DFT results

Calculations on gaseous Co(CO)2(NO)(py) (name: dicarbonyl(nitrosyl)(pyridine)cobalt) with ωB97X-D3(BJ) yield a Co-C distance (center to ligand) of 1.839 Å, a shortest Co-N distance (center to ligand) of 1.715 Å, a longest Co-N distance (center to ligand) of 2.088 Å, a C-Co-C angle of 104 degrees, a smallest C-Co-N angle of 100 degrees and a largest C-Co-N angle of 119 degrees.